Computed values

rev-vdW-DF2 gives the step SiH3Cl* → SiH2Cl* + H* on Cl-precovered CsCl-type RuSi(110) (Ru/Si termination, 7.2 Cl nm⁻²) (surface cell area 0.97 nm²) (remark: not checked against measurements; the layer rearranges into a higher form than its reference, and a lower one may exist) a reaction energy (each species adsorbed separately) of 0.00 eV.

HSE06 on r2SCAN+rVV10 geometries predicts that polar orthorhombic (Pca21) Hf0.5Zr0.5O2 with S on 1.56% of the anion sites (0 GPa, one Hf16Zr16O63S quasirandom supercell, spatially uniform +P to −P switching, cross-plane oxygen motion through Pbcm) (remark: not checked against measurements) has a switching barrier of 160.7 meV per formula unit.

HSE06 on r2SCAN geometries gives a Zn atom (neighbours O at 1.84, 1.87 and 1.93 Å; nearest metal Zn at 3.01 Å; 2.29 Å from the defect) at an O vacancy (charge +2; the missing O was bonded to 4 Zn; nearest metals Zn at 2.0 Å, Zn at 2.1 Å, Zn at 2.1 Å, Zn at 2.3 Å and Ga at 3.3 Å) in amorphous In-Ga-Zn oxide (In:Ga:Zn = 5:1:6) (remark: such values missed their lab check; a learned potential made the glass) a quadrupole coupling C_Q of ⁶⁷Zn of 55.2 MHz and a field-gradient asymmetry η of 0.61.

rev-vdW-DF2//r2SCAN+rVV10 predicts that the etch step *OH + *OH → *O + H2O(g) (H2O forming from OH and a neighbouring OH; once the site has reacted with 2 HCl) on adsorbate-free rutile SnO2(110) (1.29 nm² surface cell) (remark: not checked against measurements; other bonds change too; sensitive to the slab's thickness; the initial surface may have a lower form) has a reaction energy (to the separated products, at the best site found) of 2.14 eV.

r2SCAN+rVV10 gives a shorted capacitor of wurtzite AlN (0001) between Ru(0001) electrodes (8 cation planes thick, hcp Ru strained to fit the film, abrupt single-domain model, with 1/3 N added for each outermost cation at its top interface, polarized away from the top interface) (remark: not checked against measurements) an out-of-plane electric field in the film (negative if it opposes the polarization) of 4.0 MV/cm.

DFT-r2SCAN predicts that the complex formed by a Hf vacancy defect and H at an interstitial site in HfO2 [Pca2_1, No. 29] (charge -1, C1 symmetry, atom: the defect's O, with 1 O and 3 Hf as neighbours) has an on-site force constant (stiffest axis, with all other atoms held) of 24.6 eV/Å², an on-site force constant (middle axis, with all other atoms held) of 15.6 eV/Å² and an on-site force constant (softest axis, with all other atoms held) of 5.01 eV/Å².

r2SCAN+rVV10 predicts that the reaction Si-N + HBr → Si-Br + H-N of one molecule with one Si-N bond in a-SiBCN (8 at.% H, Si28B24N54C8H10 supercell) (at one 1.67 Å bond picked as typical, with the attacked Si bonded to 3 N and 1 C, and the leaving N to 3 Si at angles of 124° and 140° to the bond, in the product) (remark: the glass is a bond-switching model; other bonds change too; the attacked bond doesn't fully break) has a distance from the attacked Si to the leaving N of 1.74 Å, a distance from the attacked Si to the molecule's Br of 2.20 Å, a distance from the molecule's Br to the transferred H of 2.82 Å and a distance from the leaving N to the transferred H of 1.05 Å.

transition-state theory on PBEsol with r2SCAN+rVV10's prefactor gives a Mg adatom on Au(100) (remark: the same calculation in r2SCAN+rVV10 missed its lab check on barriers) a rate per path of hopping in the easiest direction (25 °C) of 22 s⁻¹, a rate per path of hopping in the easiest direction (100 °C) of 4400 s⁻¹, a rate per path of hopping in the easiest direction (250 °C) of 1.8e+06 s⁻¹ and a rate per path of hopping in the easiest direction (400 °C) of 5.2e+07 s⁻¹.